First-principles data

a mean-field microkinetic model on rev-vdW-DF2 (worse than guessing on published processes) run on thermal ALD of Rh on Rh(111) from Rh(acac)3, then O2, then NH3, doses: 10 Pa for 2 s then 100 Pa for 10 s then 100 Pa for 10 s, with 5 s purges, acac: acetylacetonate (remark: this model missed its lab check; the model has no sink for the precursor's carbon, so any that stays limits growth; the precursor may go on decomposing, so the real window may end far lower; the film may be impure) finished: onset temperature of the ALD window in a scan from 50 to 400 °C = 175 °C
a mean-field microkinetic model on RPBE//rev-vdW-DF2 (worse than guessing on published processes) run on thermal ALD of Mo on Mo(111) from MoCl4, then H2, doses: 10 Pa for 2 s then 100 Pa for 10 s, with 5 s purges (remark: this model missed its lab check) finished: onset temperature of the ALD window in a scan from 50 to 400 °C = 125 °C
a mean-field microkinetic model on RPBE//rev-vdW-DF2 (worse than guessing on published processes) run on Ir(acac)(CO)2/N2O thermal ALD process for Ir on Ir(111), doses: 10 Pa for 2 s then 100 Pa for 10 s, with 5 s purges, acac: acetylacetonate (remark: this model missed its lab check; the model has no sink for the precursor's carbon, so any that stays limits growth) finished: onset temperature of the ALD window in a scan from 50 to 400 °C = 300 °C
a mean-field microkinetic model on r2SCAN+rVV10//rev-vdW-DF2 (worse than guessing on published processes) run on thermal ALD of Ru on Ru(0001) from Ru(MeCp)2, then O3, then H2, doses: 10 Pa for 2 s then 100 Pa for 10 s then 100 Pa for 10 s, with 5 s purges (remark: this model missed its lab check; the model has no sink for the precursor's carbon, so any that stays limits growth) finished: onset temperature of the ALD window in a scan from 50 to 400 °C = 225 °C